Task: estimate the r2SCAN+U result for Cs<sub>2</sub>CoO<sub>3</sub> (space group Cmcm, #63).
Answer: highest magnetic moment on any atom 2.84 μB, μ<sub>0M</sub> 0.00 T and E(lowest non-FM order) − E(FM) -295.7 meV per magnetic atom

Task: estimate the r²SCAN result for Gd4O5Se (space group P-3m1).
Answer: highest magnetic moment on any atom 6.85 μB, μ<sub>0M</sub> 0.00 T and E(lowest non-FM order) − E(FM) -4 meV per magnetic atom

Task: estimate the HSE result for LiBeSb (space group P6<sub>3</sub>mc, #186).
Answer: calculated VBM–CBM gap 1.3 eV

Q: What does r2SCAN+D4 give for lutetium oxyhydroxide (space group Pnma, #62)?
A: The formation energy per atom is -2.9 eV atom⁻¹.

Q: What does GGA-PBE give for BaCdS<sub>2</sub> (space group Pnma, #62)?
A: The crystallographic density D<sub>x</sub> is 4.69 g/cc, the energy relative to the most stable decomposition products is 20 meV atom⁻¹ and the cohesive energy E<sub>c</sub> is 3.57 eV atom⁻¹.

Q: What does r2SCANh give for (H<sub>3</sub>O)KSO<sub>4</sub> (space group P2<sub>1</sub>/c, #14)?
A: The calculated VBM–CBM gap is 7.1 eV.

Q: What does r²SCAN give for MgZrF6 (space group R-3)?
A: The magnetic moment is 0.0 μB per atom.

Task: estimate the r²SCAN result for ScCoH<sub>3</sub> (space group Cmcm, #63).
Answer: shear modulus G 80 GPa and E 197 GPa

Task: estimate the r²SCAN result for BaIn2 (space group P6/mmm).
Answer: incompressibility 33 GPa

Q: What does r2SCAN+rVV10 give for NiCoO<sub>2</sub>F (space group P-1, #2)?
A: The highest magnetic moment on any atom is 1.55 μB, the μ<sub>0M</sub> is 0.00 T and the E(lowest non-FM order) − E(FM) is -37 meV per magnetic atom.

Task: estimate the DFT-LDA result for SrCu<sub>4</sub>As<sub>2</sub> (space group R-3m, #166).
Answer: formation energy per atom -0.4 eV atom⁻¹

Q: What does r²SCAN give for Co3Ni3Pt2 (space group R-3m)?
A: The formation energy per atom is -0.1 eV atom⁻¹.

Q: What does r²SCAN give for WOs3Ir (space group P21/m)?
A: The volume per atom is 14 Å3/atom.

Q: What does GGA-PBE give for ScTaN<sub>2</sub> (space group P6<sub>3</sub>/mmc, #194)?
A: The shear modulus G is 196.1 GPa and the E is 475 GPa.

Task: estimate the r2SCAN+D4 result for Li<sub>7</sub>Bi<sub>2</sub>S<sub>2</sub>Br<sub>9</sub> (space group I4/mmm, #139).
Answer: magnetic moment 0.0 μB per atom

Task: estimate the r2SCAN+rVV10 result for InPS4 (space group I-4).
Answer: crystallographic density D<sub>x</sub> 3.15 g/cc, energy relative to the most stable decomposition products 1 meV atom⁻¹ and cohesive energy E<sub>c</sub> 3.57 eV atom⁻¹
In the lab, it shows a density of 3.177 g/cm³ (tetragonal, calculated from X-ray cell).

Task: estimate the r²SCAN result for Y3Ni2RuGa3 (space group P-62m).
Answer: formation energy per atom -0.6 eV atom⁻¹

Q: What does r²SCAN give for Ca<sub>4</sub>Ru<sub>8</sub>B<sub>7</sub> (space group Pm, #6)?
A: The magnetic moment is 0.0 μB per atom.

Q: What does r2SCAN+D4 give for PH4Cl (space group P63mc)?
A: The volume per atom is 15 Å3/atom.

Task: estimate the r²SCAN result for RbHfCl<sub>3</sub> (space group P6<sub>3</sub>/mmc, #194).
Answer: magnetic moment 0.0 μB per atom

Q: What does r2SCAN+rVV10 give for CsLa2Ni2Se2 (space group R-3m)?
A: The magnetic moment is 0.0 μB per atom.

Task: estimate the r²SCAN result for TaOCl2 (space group C2/m).
Answer: magnetic moment 0.0 μB per atom

Task: estimate the GGA-PBE result for MnS<sub>3</sub> (space group Pnnm, #58).
Answer: crystallographic density D<sub>x</sub> 3.75 g/cc, energy relative to the most stable decomposition products 81 meV atom⁻¹, cohesive energy E<sub>c</sub> 3.62 eV atom⁻¹ and N(E<sub>F</sub>) 0.21 per eV per atom

Task: estimate the GGA-PBE result for CaCu5-type GdCo<sub>5</sub>.
Answer: highest magnetic moment on any atom 7.12 μB, μ<sub>0M</sub> 0.01 T, absolute value of the spin polarization at E<sub>F</sub> 79 % and E(lowest non-FM order) − E(FM) -32 meV per magnetic atom
As measured, it has a saturation magnetisation of 0.363 T (CaCu5 type).

Task: estimate the r²SCAN result for barium uranate (space group Pbcm, #57).
Answer: magnetic moment 0.0 μB per atom

Q: What does r2SCAN+U give for CdFeCl<sub>4</sub> (space group P-42c, #112)?
A: The volume per atom is 29 Å3/atom.

Task: estimate the r²SCAN result for BaPb<sub>2</sub>F<sub>6</sub> (space group P-3m1, #164).
Answer: formation energy per atom -3.1 eV atom⁻¹

Q: What does r²SCAN give for ordered Sr<sub>0.5</sub>Ca<sub>0.5</sub>Zn<sub>2</sub>N<sub>2</sub> (space group P-3m1, #164)?
A: The volume per atom is 13 Å3/atom.

Task: estimate the r²SCAN result for cupric oxide (space group P4<sub>2</sub>/mmc, #131).
Answer: maximum spin polarization of the current over all directions 0.0 %, largest altermagnetic splitting between spin-up and spin-down bands 0.00 eV, average altermagnetic (AM) splitting of opposite-spin bands 0.000 eV and altermagnetic (AM) stabilisation energy ΔE = min(E<sub>non</sub>-AM) − min(E<sub>AM</sub>) -16.8 meV per magnetic atom

Q: What does HSEsol give for RbBiHf<sub>2</sub>O<sub>6</sub> (space group R3, #146)?
A: The calculated VBM–CBM gap is 4.9 eV.

Task: estimate the r2SCAN+U result for NiRhOF<sub>7</sub> (space group C2/m, #12).
Answer: volume per atom 13 Å3/atom

Task: estimate the r²SCAN result for Co2NiBe5 (space group P4/mmm) (remark: the magnetic order is undecided).
Answer: magnetic moment 0.0 μB per atom